Simulation summary

## cubic IrPtCuAl (space group #216)
MACE-MPA-0 (machine-learned potential) results
K_0: 223 GPa

## tetragonal RbK3Na4S4 (space group #107), applied [100]–[001] shear of +5.4%
r2SCAN meta-GGA results
static dielectric constant κ: 8.0